## Ni3Ag (space group Pm-3m), on the lattice of Ni3In
PBEsol+DMFT results
highest long-lived on-site d-electron moment in the paramagnetic (PM) phase: 0.451 Bohr magnetons
maximum equal-time d-shell moment: 1.028 Bohr magnetons
mass enhancement m*/m: 3.113

## LaNi2P2 (space group I4/mmm), at 6 GPa
PBEsol+DMFT results
highest long-lived on-site d-electron moment in the paramagnetic (PM) phase: 0.029 Bohr magnetons
maximum equal-time d-shell moment: 0.977 Bohr magnetons
mass enhancement m*/m: 1.165

## epsilon-dititanium nitride (space group P4_2/mnm, #136)
PBEsol+DMFT results
highest long-lived on-site d-electron moment in the paramagnetic (PM) phase: 0.082 Bohr magnetons
maximum equal-time d-shell moment: 1.562 Bohr magnetons
mass enhancement m*/m: 1.178

## BaPd2Sn2 (space group C2/m, #12), +0.8% uniaxial strain along [100]
PBEsol+DMFT results
highest long-lived on-site d-electron moment in the paramagnetic (PM) phase: 0.013 Bohr magnetons
maximum equal-time d-shell moment: 0.634 Bohr magnetons
mass enhancement m*/m: 1.006